DFT results

crystal, space group, case, theory, remark, result
MnPbTeO6, P312, -, DFT-PBEsol, not the ground state, average electron effective mass 0.75 m0
tetragonal CrW3O12, I4mm, in the unit cell of W3MoO12, SCAN, doubtful, imaginary part of the refractive index at 589 nm 1.264
monoclinic Bi3Cd2MnS6, C2/m, in the unit cell of MnCo2Bi3S6, PBEsol+DMFT, -, maximum dynamically screened moment of a d shell in the paramagnetic state 2.789 μB; largest instantaneous d-shell magnetic moment 3.080 μB
monoclinic SnTaHfSe6, Cm, at 1.5 GPa, r²SCAN+D3(BJ), -, average volume per atom 23.8 Å³/atom
Sr4Ag3Sn, Pmm2, +3% biaxial strain in the (001) plane, DFT-r2SCAN, -, cell length a 4.658 angstrom; unit-cell edge length b 4.978 angstrom; c-axis length 11.65 angstrom; mass per unit volume 4.872 g cm⁻³; mean nearest-neighbor separation 3.134 angstrom; shortest Sn nearest-neighbour distance 2.958 angstrom
tetragonal Mn2LaBaS5, P4/mmm, (001) plane strained biaxially by -0.75%, PBEsol+DMFT, -, maximum dynamically screened moment of a d shell in the paramagnetic state 3.837 μB; largest instantaneous d-shell magnetic moment 3.966 μB
hexagonal CdK2, P6/mmm, -, DFT (LDA), -, K0 9 GPa
Zr4SnS10, C2/m, on the lattice of Zr4SnSe10, SCAN+rVV10, -, calculated minimum direct energy gap 1.409 eV
tetragonal CdMgSi2As4, I-4, -, DFT-PBEsol, -, C13 53.55 GPa; C33 78.57 GPa; C44 41.34 GPa; Poisson's ratio from the Hill-averaged bulk and shear moduli 0.303; longitudinal sound speed in the polycrystalline material 4.907 km/s; transverse acoustic velocity vT in polycrystalline form 2.610 km/s
C14H10, P21, at 1 GPa, N12-SX, -, calculated E_gap 3.53 eV
cubic PbCaRb2Br6, Fm-3m, -, DFT-r2SCAN, -, average volume per atom 39.2 Å³/atom
Nb2MoCo, P4/mmm, -, DFT-PBEsol, -, net magnetic moment μ 0.00 μB per atom
monoclinic Hf6CN5, C2/m, uniaxial [010] strain of -0.8%, DFT-PBEsol, -, longest Hf bond length in the first coordination shell 2.286 angstrom; average lateral strain 0.218 %
monoclinic C10H10Br6IN2P, C2/m, -, HSE06+D3, -, cell length a 13.89 angstrom; unit-cell edge length b 7.204 angstrom; c-axis length 10.04 angstrom; mass per unit volume 2.647 g cm⁻³; mean nearest-neighbor separation 1.432 angstrom; conventional unit cell angle β 96.81 °
HgGeSe, C2/m, -, DFT-PBEsol, -, calculated E_gap 0.00 eV
cubic CdLiRb2F6, Fm-3m, "+1% biaxial strain in (001), no Poisson relaxation", DFT-r2SCAN, -, mean nearest-neighbor separation 2.257 angstrom; shortest Rb nearest-neighbour distance 2.983 angstrom; longest Rb bond length in the first coordination shell 2.998 angstrom